BaAg2AlSe4 (I222), (100) slab, film 10.4 angstroms in thickness by mTASK (remark: doubtful: a label or description may not fit the structure that was computed) => work function 5.61 eV